1. Mo(110)/w-Al0.67Sc0.33N(0001)/Mo(110) capacitor in short circuit, 10 cation planes thick, ordered alloy with zigzag chains of the rarer cation, bcc Mo strained to fit the film, abrupt single-domain model, at the interface that the polarization points toward: r2SCAN+rVV10 (remark: not checked against measurements) areal density of contacts from the film's N to the electrode's Mo 1.2 per nm², shortest length of contacts from the film's N to the electrode's Mo 2.65 Å, mean length of contacts from the film's N to the electrode's Mo 2.65 Å, areal density of contacts from the film's Al to the electrode's Mo 15.7 per nm², shortest length of contacts from the film's Al to the electrode's Mo 2.75 Å, mean length of contacts from the film's Al to the electrode's Mo 2.94 Å